Computed values

Neutral scandium on the zinc site (ScZn) in hexagonal ScPt2Zn3 (P6/mmm, hexagonal) (relative to the pure elements, supercell of 36 atoms) was studied in r2SCAN+SOC, where its formation energy equals -0.29 eV. A neutral missing aluminum atom (VAl) (site 3 of 6) in rhombohedral ordered Ga0.25Al0.75As (R3m, rhombohedral) (relative to the pure elements, supercell of 48 atoms) was studied in DFT-LDA (remark: doubtful: it includes the strain energy of another functional's geometry), where its formation energy equals 4.22 eV. Within TM, a neutral interstitial copper atom (Cu_i) in monoclinic ordered HfSe1.5Te0.5 (Cm, monoclinic) (relative to the pure elements, supercell of 36 atoms) (remark: doubtful: it includes the strain energy of another functional's geometry) is found to have a formation energy of 0.63 eV. A neutral N interstitial in SrLaRh2N2 (P-4m2) (24-atom cell, from the pure elements) was studied in vdW-DF-cx (remark: doubtful: it includes the strain energy of another functional's geometry), where its formation energy equals 0.36 eV. A neutral missing nickel atom (VNi) in tetragonal Zr2Pt3NiSi4 (P-4m2, tetragonal) (relative to the pure elements, supercell of 40 atoms) was studied in r2SCAN+rVV10, where its formation energy equals 1.60 eV. Within r2SCAN+rVV10, a neutral missing bromine atom (VBr) (site 3 of 3) in triclinic Li2TlMnBr6 (P-1, triclinic) (relative to the pure elements, supercell of 30 atoms) is found to have a formation energy of 1.10 eV. Within SevenNet-0 (machine-learned potential), a neutral missing zirconium atom (VZr) in cubic ZrNiCu4 (F-43m, cubic) (relative to the pure elements, supercell of 24 atoms) is found to have a formation energy of 2.79 eV. A neutral missing arsenic atom (VAs) (site 2 of 4) in monoclinic Ga6NAs4Sb (Cm, monoclinic) (relative to the pure elements, supercell of 36 atoms) was studied in GGA-PBEsol, where its formation energy equals 1.46 eV. A neutral P vacancy (site 6 of 6) in In8P6AsSb (Pm) (32-atom cell, from the pure elements) was studied in PET-OMat-S (machine-learned potential), where its formation energy equals 1.98 eV. Within HSE, neutral ruthenium on the aluminum site (RuAl) (next to 6 Al, 4 Cu and 4 Ru) in tetragonal Ru2Co2CuAl5 (P4/mmm, tetragonal) (relative to the pure elements, supercell of 40 atoms) (remark: doubtful: it includes the strain energy of another functional's geometry) is found to have a formation energy of 2.32 eV. Neutral sodium on the tin site (NaSn) in cubic Na10SrSn12 (I-43m, cubic) (relative to the pure elements, supercell of 46 atoms) was studied in vdW-DF-C09 (remark: doubtful: it includes the strain energy of another functional's geometry), where its formation energy equals 1.18 eV. A neutral missing bismuth atom (VBi) (site 1 of 2) in orthorhombic Bi3InTe6 (Cmc21, orthorhombic) (relative to the pure elements, supercell of 40 atoms) was studied in r2SCAN+SOC (remark: doubtful: it includes the strain energy of another functional's geometry), where its formation energy equals 0.81 eV. Within r2SCAN+SOC, a neutral missing antimony atom (VSb) in triclinic SrPt5Sb (P-1, triclinic) (relative to the pure elements, supercell of 42 atoms) (remark: doubtful: it includes the strain energy of another functional's geometry) is found to have a formation energy of 2.95 eV. Within TPSS, a neutral missing tin atom (VSn) (site 1 of 6) in rhombohedral ordered Sn0.6Ge0.1Si0.3 (R3m, rhombohedral) (relative to the pure elements, supercell of 30 atoms) (remark: doubtful: it includes the strain energy of another functional's geometry) is found to have a formation energy of 2.30 eV. Neutral magnesium on the indium site (MgIn) (next to 1 Al, 4 In and 7 Mg) in orthorhombic Mg5In6Al (Immm, orthorhombic) (relative to the pure elements, supercell of 36 atoms) was studied in GGA-PBEsol, where its formation energy equals 0.03 eV. Within GGA-PBEsol, a neutral missing potassium atom (VK) (3-fold site) in cubic KBiO3 (Pn-3, cubic) (relative to the pure elements, supercell of 60 atoms) is found to have a formation energy of 4.38 eV. Within PET-MAD-S 1.6 (machine-learned potential), a neutral P interstitial in Ga7P2AsSb4 (R3m) (42-atom cell, from the pure elements) is found to have a formation energy of 1.98 eV. Within MS2, neutral tantalum on the nickel site (TaNi) in cubic TaRhNi4 (F-43m, cubic) (relative to the pure elements, supercell of 24 atoms) (remark: doubtful: it includes the strain energy of another functional's geometry) is found to have a formation energy of 0.25 eV. Within DFT-LDA, a neutral missing yttrium atom (VY) (site 3 of 3) in tetragonal Y8S7 (I4/mmm, tetragonal) (30-atom supercell, S-rich conditions) (remark: doubtful: it includes the strain energy of another functional's geometry) is found to have a formation energy of -1.75 eV. A neutral missing niobium atom (Va_Nb) (next to 8 Nb) in cubic Nb3V (Fm-3m, cubic) (32-atom supercell, V-rich conditions) was studied in PET-MAD-S 1.6 (machine-learned potential), where its formation energy equals 2.18 eV. Within r2SCAN+SOC, a neutral missing zinc atom (VZn) (site 2 of 4) in monoclinic ordered Sr0.25Ca0.75Zn2 (Cm, monoclinic) (relative to the pure elements, supercell of 36 atoms) (remark: doubtful: it includes the strain energy of another functional's geometry) is found to have a formation energy of 1.23 eV. A neutral missing silver atom (VAg) (site 3 of 3) in orthorhombic Ag5Al (Cmmm, orthorhombic) (36-atom supercell, Ag-rich conditions) was studied in BEEF-vdW (remark: doubtful: it includes the strain energy of another functional's geometry), where its formation energy equals 0.51 eV. A neutral missing sulfur atom (VS) (site 1 of 2) in a sheet of ordered SnS1.5Te0.5 (relative to the pure elements, supercell of 36 atoms) was studied in GGA-PBEsol, where its formation energy equals 1.35 eV. Neutral interstitial fluorine (F_i) in cubic Hg3S2F2 (I213, cubic) (relative to the pure elements, supercell of 28 atoms) was studied in AM05, where its formation energy equals -0.29 eV.